Computed values

Task: estimate the PET-OMAD-S (machine-learned potential) result for GaIn$_4$As$_5$ in Imm2 ([100] axis strained by -3%, remaining dimensions unchanged).
Answer: energy relative to the unstrained structure 7.536 meV atom⁻¹ and applied uniaxial stress (σ > 0 for tension) -3.043 GPa

Q: What does SevenNet-l3i5 (machine-learned potential) give for ZnCu$_2$GeTe$_4$ in I-4 (+1% strain applied along the [100] axis)?
A: The energy relative to the unstrained structure is 0.268 meV atom⁻¹ and the applied uniaxial stress (σ > 0 for tension) is 0.310 GPa.

Q: What does MEAM (force field) give for aluminium nitride (under +1.12% shear between [0001] and [11-20])?
A: The energy relative to the unstrained structure is 0.282 meV atom⁻¹ and the τ is 0.773 GPa.

Task: estimate the DFT-PBEsol result for tetragonal lead titanium oxide (under +2.25% shear between [001] and [100]).
Answer: energy relative to the unstrained structure 1.101 meV atom⁻¹ and τ 1.241 GPa

Q: What does DFT-r2SCAN give for Mg$_4$Na$_2$Cs$_2$SbAs$_3$ in I4mm (under biaxial strain of -3.6% in the (001) plane)?
A: The energy relative to the unstrained structure is 15.96 meV atom⁻¹ and the average of the two in-plane principal stresses (tension taken as positive) is -2.454 GPa.

Q: What does DFT-r2SCAN give for CdMgSTe in R3m (under biaxial strain of +1% in the (0001) plane)?
A: The energy relative to the unstrained structure is 1.347 meV atom⁻¹ and the average of the two in-plane principal stresses (tension taken as positive) is 0.837 GPa.

Task: estimate the DFT-r2SCAN result for AlB$_3$N$_4$ in P-43m (-3% strain applied along the [111] axis).
Answer: energy relative to the unstrained structure 14.62 meV atom⁻¹ and applied uniaxial stress (σ > 0 for tension) -22.22 GPa

Task: estimate the optB88-vdW result for mercury(II) telluride in P3$_2$21 (under biaxial strain of +2% in the (11-20) plane).
Answer: energy relative to the unstrained structure 3.588 meV atom⁻¹ and average of the two in-plane principal stresses (tension taken as positive) 0.862 GPa

Q: What does GFN1-xTB (tight binding) give for AlGa$_2$As$_3$ in I-4m2 (under biaxial strain of +2% in the (001) plane)?
A: The energy relative to the unstrained structure is 4.288 meV atom⁻¹ and the average of the two in-plane principal stresses (tension taken as positive) is 1.383 GPa.

Task: estimate the SevenNet-l3i5 (machine-learned potential) result for Y2ScInN4 in Cmmm (-1% uniaxial strain along [010]).
Answer: energy relative to the unstrained structure 0.803 meV atom⁻¹ and applied uniaxial stress (σ > 0 for tension) -1.901 GPa

Task: estimate the DFT-r2SCAN result for Al$_3$GaAs$_3$Sb in P3m1 (biaxially strained by +2.4% in the (0001) plane, cell otherwise fixed).
Answer: energy relative to the unstrained structure 14.06 meV atom⁻¹ and average of the two in-plane principal stresses (tension taken as positive) 3.640 GPa

Q: What does DFT-r2SCAN give for PdNa$_2$H$_6$ in Fm-3m (+3% strain applied along the [001] axis)?
A: The energy relative to the unstrained structure is 1.128 meV atom⁻¹ and the applied uniaxial stress (σ > 0 for tension) is 1.135 GPa.

Task: estimate the WC result for ZnMgSe$_2$ in P3m1 (-3% strain applied along the [0001] axis).
Answer: energy relative to the unstrained structure 4.620 meV atom⁻¹ and applied uniaxial stress (σ > 0 for tension) -1.892 GPa

Q: What does r2SCAN+D3(BJ) give for Te4As3PI4 in P3m1 (+2.4% uniaxial strain along [1-100], other dimensions held)?
A: The energy relative to the unstrained structure is 3.805 meV atom⁻¹ and the applied uniaxial stress (σ > 0 for tension) is 1.565 GPa.

Q: What does MACE-MPA-0 (machine-learned potential) give for hexagonal-diamond germanium in P6$_3$/mmc (-1% strain applied along the [1-100] axis)?
A: The energy relative to the unstrained structure is 0.894 meV atom⁻¹ and the applied uniaxial stress (σ > 0 for tension) is -1.212 GPa.

Task: estimate the PET-OMat-S (machine-learned potential) result for Sn$_2$AgYS$_4$ in P2/m (-1% strain applied along the [001] axis).
Answer: energy relative to the unstrained structure 0.464 meV atom⁻¹ and applied uniaxial stress (σ > 0 for tension) -0.570 GPa

Q: What does r2SCAN+D3(BJ)-ATM give for orthorhombic perovskite potassium metaniobate (under biaxial strain of +1.6% in the (010) plane)?
A: The energy relative to the unstrained structure is 6.820 meV atom⁻¹ and the average of the two in-plane principal stresses (tension taken as positive) is 5.139 GPa.

Q: What does MS0 give for Al3AsSb2 in P3m1 (-2.4% biaxial strain in the (0001) plane)?
A: The energy relative to the unstrained structure is 14.04 meV atom⁻¹ and the average of the two in-plane principal stresses (tension taken as positive) is -3.505 GPa.

Q: What does MEAM (force field) give for Pt2Mo-type Ni$_2$V in Immm (under biaxial strain of -1.6% in the (010) plane) (remark: doubtful: it relaxed to a cell whose proportions differ from the given one's by over 8%)?
A: The energy relative to the unstrained structure is 10.31 meV atom⁻¹ and the average of the two in-plane principal stresses (tension taken as positive) is -8.686 GPa.

Task: estimate the r2SCAN+D3(BJ)-ATM result for Ga$_3$InPSb$_2$As in Pmm2 (-3% strain applied along the [001] axis).
Answer: energy relative to the unstrained structure 4.948 meV atom⁻¹ and applied uniaxial stress (σ > 0 for tension) -1.954 GPa

Task: estimate the MACE-MPA-0 (machine-learned potential) result for AlB2-type zirconium boride (under biaxial strain of +1% in the (10-10) plane).
Answer: energy relative to the unstrained structure 3.867 meV atom⁻¹ and average of the two in-plane principal stresses (tension taken as positive) 5.906 GPa

Q: What does PET-OMat-S (machine-learned potential) give for ZnSnBi2 in I-42d (-1.5% uniaxial strain along [001])?
A: The energy relative to the unstrained structure is 0.621 meV atom⁻¹ and the applied uniaxial stress (σ > 0 for tension) is -0.330 GPa.

Task: estimate the PET-MAD-S 1.6 (machine-learned potential) result for Cs5F4Cl in C2/m (+1.12% shear strain between [100] and [010]).
Answer: energy relative to the unstrained structure 0.203 meV atom⁻¹ and τ 0.183 GPa

Task: estimate the DFT-PBEsol result for Cd$_4$SeTe$_3$ in Pm (under biaxial strain of -1% in the (001) plane).
Answer: energy relative to the unstrained structure 1.290 meV atom⁻¹ and average of the two in-plane principal stresses (tension taken as positive) -0.633 GPa